Simulation summary

Ga₂Zn₅Ag₄ [#10] / DFT-r2SCAN / shear elastic modulus 29.8 GPa / modulus of elasticity 80.6 GPa / Poisson ratio (ν) 0.35 / theoretical density 8.56 g/cc / bulk modulus (K) 90.7 GPa / universal anisotropy 0.80
CaP [#189] / DFT-r2SCAN / shear elastic modulus 36.5 GPa / modulus of elasticity 90.0 GPa / Poisson ratio (ν) 0.23 / theoretical density 2.45 g/cc / bulk modulus (K) 56.5 GPa / universal anisotropy 0.04
In₅CoTm [#123] / DFT-r2SCAN / shear elastic modulus 39.4 GPa / modulus of elasticity 101 GPa / Poisson ratio (ν) 0.29 / theoretical density 8.80 g/cc / bulk modulus (K) 78.8 GPa / universal anisotropy 0.08
Ga₉Au₂Y₃ [#71] / DFT-r2SCAN / shear elastic modulus 45.7 GPa / modulus of elasticity 117 GPa / Poisson ratio (ν) 0.28 / theoretical density 8.12 g/cc / bulk modulus (K) 89.6 GPa / universal anisotropy 0.34
CsN₃S₂O₄ [#14] / DFT-r2SCAN / shear elastic modulus 6.2 GPa / modulus of elasticity 16.0 GPa / Poisson ratio (ν) 0.28 / theoretical density 2.72 g/cc / bulk modulus (K) 12.2 GPa / universal anisotropy 0.23
NaCs₂As [#194] / r²SCAN+rVV10 / shear elastic modulus 8.3 GPa / modulus of elasticity 20.9 GPa / Poisson ratio (ν) 0.26 / theoretical density 3.87 g/cc / bulk modulus (K) 13.7 GPa / universal anisotropy 0.73
SrCs₆Br₈ [#148] / r²SCAN+rVV10 / shear elastic modulus 4.8 GPa / modulus of elasticity 13.1 GPa / Poisson ratio (ν) 0.36 / theoretical density 3.91 g/cc / bulk modulus (K) 15.1 GPa / universal anisotropy 4.6
Al₂Au₂MgSc [#164] / DFT-r2SCAN / shear elastic modulus 47.1 GPa / modulus of elasticity 121 GPa / Poisson ratio (ν) 0.29 / theoretical density 8.05 g/cc / bulk modulus (K) 90.5 GPa / universal anisotropy 0.96
TiCu₂Cs₂Se₄ [#132] / r²SCAN+rVV10 / shear elastic modulus 21.3 GPa / modulus of elasticity 53.0 GPa / Poisson ratio (ν) 0.24 / theoretical density 5.20 g/cc / bulk modulus (K) 34.4 GPa / universal anisotropy 0.18
RuPtCa₂O₆ [#12] / DFT-r2SCAN / shear elastic modulus 57.0 GPa / modulus of elasticity 155 GPa / Poisson ratio (ν) 0.36 / theoretical density 6.74 g/cc / bulk modulus (K) 184 GPa / universal anisotropy 1.7
V4C3 [R-3m] / DFT-r2SCAN / shear elastic modulus 165 GPa / modulus of elasticity 412 GPa / Poisson ratio (ν) 0.25 / theoretical density 5.86 g/cc / bulk modulus (K) 273 GPa / universal anisotropy 0.44
Cu₃Tb₃Sb₄ [#220] / DFT-r2SCAN / shear elastic modulus 55.9 GPa / modulus of elasticity 137 GPa / Poisson ratio (ν) 0.23 / theoretical density 8.77 g/cc / bulk modulus (K) 83.6 GPa / universal anisotropy 0.00
PdPt2Au9 [P4/mmm] / DFT-r2SCAN / shear elastic modulus 21.5 GPa / modulus of elasticity 61.8 GPa / Poisson ratio (ν) 0.44 / theoretical density 18.6 g/cc / bulk modulus (K) 171 GPa / universal anisotropy 0.81
BaHg2O2Cl2 [P4/mbm] / DFT-r2SCAN / shear elastic modulus 13.7 GPa / modulus of elasticity 37.5 GPa / Poisson ratio (ν) 0.37 / theoretical density 6.92 g/cc / bulk modulus (K) 48.6 GPa / universal anisotropy 4.1
orthorhombic CoTbO₃ / r²SCAN+U / shear elastic modulus 110 GPa / modulus of elasticity 282 GPa / Poisson ratio (ν) 0.29 / theoretical density 8.57 g/cc / bulk modulus (K) 220 GPa / universal anisotropy 0.40
Fe₄Y₂Ba₆O₁₅ [#13] / r²SCAN+U / shear elastic modulus 45.4 GPa / modulus of elasticity 117 GPa / Poisson ratio (ν) 0.29 / theoretical density 5.47 g/cc / bulk modulus (K) 92.9 GPa / universal anisotropy 0.13
Al2CrO5 [C2/c] / r²SCAN+U / shear elastic modulus 136 GPa / modulus of elasticity 341 GPa / Poisson ratio (ν) 0.25 / theoretical density 4.25 g/cc / bulk modulus (K) 229 GPa / universal anisotropy 0.17
RuFeCaGe₂ [#119] / DFT-r2SCAN / shear elastic modulus 55.8 GPa / modulus of elasticity 143 GPa / Poisson ratio (ν) 0.28 / theoretical density 6.53 g/cc / bulk modulus (K) 106 GPa / universal anisotropy 0.12
BiPdBa [#194] / r²SCAN+rVV10 / shear elastic modulus 17.8 GPa / modulus of elasticity 47.9 GPa / Poisson ratio (ν) 0.34 / theoretical density 8.03 g/cc / bulk modulus (K) 48.0 GPa / universal anisotropy 0.90
La₆Ge₂Te₃S [#12] / r²SCAN+rVV10 / shear elastic modulus 35.3 GPa / modulus of elasticity 89.1 GPa / Poisson ratio (ν) 0.26 / theoretical density 6.14 g/cc / bulk modulus (K) 62.7 GPa / universal anisotropy 1.6
Al₂IrCoFe₂Ti₂ [#115] / DFT-r2SCAN / shear elastic modulus 147 GPa / modulus of elasticity 360 GPa / Poisson ratio (ν) 0.22 / theoretical density 8.46 g/cc / bulk modulus (K) 218 GPa / universal anisotropy 0.00
VTaTe₄ [#10] / r²SCAN+rVV10 / shear elastic modulus 19.1 GPa / modulus of elasticity 47.2 GPa / Poisson ratio (ν) 0.24 / theoretical density 7.43 g/cc / bulk modulus (K) 27.5 GPa / universal anisotropy 2.3
Co₄ZrHf [#216] / DFT-r2SCAN / shear elastic modulus 83.1 GPa / modulus of elasticity 215 GPa / Poisson ratio (ν) 0.29 / theoretical density 10.1 g/cc / bulk modulus (K) 175 GPa / universal anisotropy 0.16
SmCsSiS₄ [#19] / r²SCAN+rVV10 / shear elastic modulus 14.3 GPa / modulus of elasticity 36.5 GPa / Poisson ratio (ν) 0.27 / theoretical density 3.87 g/cc / bulk modulus (K) 26.4 GPa / universal anisotropy 0.85; vs experiment: SmCsSiS4 (orthorhombic): density = 3.814 g/cm³ (single crystal, X-ray density)
Y2Cu4AuGa3 [P-4m2] / DFT-r2SCAN / shear elastic modulus 27.5 GPa / modulus of elasticity 76.0 GPa / Poisson ratio (ν) 0.38 / theoretical density 8.11 g/cc / bulk modulus (K) 107 GPa / universal anisotropy 0.70
Al₆MoTi [#123] / DFT-r2SCAN / shear elastic modulus 106 GPa / modulus of elasticity 251 GPa / Poisson ratio (ν) 0.19 / theoretical density 4.19 g/cc / bulk modulus (K) 134 GPa / universal anisotropy 0.42
Al₂GaY₅ [#140] / DFT-r2SCAN / shear elastic modulus 34.2 GPa / modulus of elasticity 85.4 GPa / Poisson ratio (ν) 0.25 / theoretical density 4.41 g/cc / bulk modulus (K) 55.4 GPa / universal anisotropy 0.95
PdSrSi₂ [#63] / DFT-r2SCAN / shear elastic modulus 40.3 GPa / modulus of elasticity 105 GPa / Poisson ratio (ν) 0.30 / theoretical density 5.17 g/cc / bulk modulus (K) 84.4 GPa / universal anisotropy 0.31
AgCaSrSi₃ [#69] / DFT-r2SCAN / shear elastic modulus 46.9 GPa / modulus of elasticity 113 GPa / Poisson ratio (ν) 0.21 / theoretical density 3.89 g/cc / bulk modulus (K) 61.7 GPa / universal anisotropy 0.76
AuCuPdMg [#47] / DFT-r2SCAN / shear elastic modulus 56.5 GPa / modulus of elasticity 148 GPa / Poisson ratio (ν) 0.31 / theoretical density 10.9 g/cc / bulk modulus (K) 133 GPa / universal anisotropy 0.62
Ag₂GeSe₂S [#36] / r²SCAN+rVV10 / shear elastic modulus 12.8 GPa / modulus of elasticity 35.5 GPa / Poisson ratio (ν) 0.39 / theoretical density 5.54 g/cc / bulk modulus (K) 49.5 GPa / universal anisotropy 0.46
ULi₂Br₆ [#12] / r²SCAN+U / shear elastic modulus 8.2 GPa / modulus of elasticity 20.1 GPa / Poisson ratio (ν) 0.23 / theoretical density 4.47 g/cc / bulk modulus (K) 11.2 GPa / universal anisotropy 0.74